DFT results

Hf(NH₂)I* → Hf(NH₂)* + I* on Hf/N-terminated HfN(100) / optB88-vdW//rev-vdW-DF2 (remark: this method puts whole depositions too far uphill) / reaction energy (each species adsorbed separately) 0.86 eV